{"formula": "clean (111) surface of platinum", "case": "one impact of a neutral 14.3 eV Xe atom, incident at 45° from the normal, on a line that passes 0.94 Å from Pt at the top and 1.90 Å from Pt at the top, slab at 0 K", "xc": "r2SCAN molecular dynamics", "remark": "not checked against measurements; one trajectory, not a mean", "kinetic energy of the reflected Xe [eV]": 7.52, "share of its energy that the reflected Xe keeps [%]": 52.6, "exit angle of the reflected Xe (from the normal) [degrees]": 55, "scattering angle of the reflected Xe (from its incident direction) [degrees]": 82}